Simulation summary

According to DFT (PBEsol), the (0001) face of CrSi2-type TaGe₂ (11.2 Å film) has a surface energy of 2.0 J/m2. According to DFT-LDA, the (0 0 1) face of rock-salt MnO (space group Fm3̄m, #225) (13.3 Å film) (remark: not the ground state) has a density of states within about 0.2 eV of the Fermi level of 0.331 states/eV per atom, a spin polarisation near the Fermi level of 43.02 % and a largest spin moment on one atom of 4.776 μB. At the MS2 level, CaCu₂Si₂ (space group I4/mmm, #139) shows a density of states within about 0.4 eV of the Fermi level of 0.307 states/eV per atom. According to DFT (r2SCAN), a neutral interstitial boron atom in fluorite-type CoSi₂ (48-atom cell, from the pure elements) has a formation energy of 1.5 eV. At the PW91 level, the (101̄0) face of ZnAl₂ (space group P3̄m1, #164) (9.7 Å film) shows a density of states within about 0.2 eV of the Fermi level of 0.371 states/eV per atom. At the PBE+D3(BJ) level, a neutral scandium vacancy in Sc₂Te₃ (space group R3̄m, #166) (35-atom cell) shows a mean outward shift of the defect site's first shell of neighbours of -0.072 Å and a largest shift of a host atom of 0.110 Å. At the DFT (PBEsol) level, LaAlH6 (space group R-3m) shows a theoretical smallest direct gap of 2.905 eV. According to DFT (PBEsol), Lu₂Al₂GeSi (space group Imm2, #44) has a volume of 19 Å³/atom. According to DFT (PBEsol), a neutral nitrogen vacancy (site 4 of 4) in TiMoN₂ (space group P3m1, #156) (32-atom cell) has a mean outward shift of the defect site's first shell of neighbours of 0.055 Å and a largest shift of a host atom of 0.065 Å. At the DFT (PBE) level, antimony substituting for silicon in alpha-cristobalite SiO₂ (1 in 8) (remark: doubtful) shows a substitution energy of 6.0 eV. At the DFT (r2SCAN) level, the (1 1 0) face of SrZn₂Ag (space group P4/mmm, #123) (12.1 Å film) shows a work function of 2.9 eV. According to PBE+D4, Bi4Se3Te3 (space group P2/m) has a theoretical smallest direct gap of 0.164 eV. According to DFT (r2SCAN), the (0 1 0) face of HfTaSi (space group Ima2, #46) (12.6 Å film) (remark: doubtful: it includes the strain energy of another functional's geometry) has a surface energy of 3.2 J/m2. At the PBE0@PBE level, the (10-11) surface of corundum-type In2O3 (space group R-3c) (9.2 Å film) shows an ionization potential of 8.4 eV. Experiment gives In2O3 (Ia-3) an ionisation energy of 8.15 eV. At the DFT (PBE) level, the (100) surface of WAlBi (space group I4mm) (5.3 Å film) shows a mean distance to the nearest neighbour of 2.652 Å, a distance between the film's outermost nuclei of 4.162 Å and a shortest distance between two atoms of 2.333 Å. According to DFT-LDA, a two-dimensional crystal of BiSbTe₃ (space group C2/m, #12) (1 layer) has an ionization potential of 5.2 eV.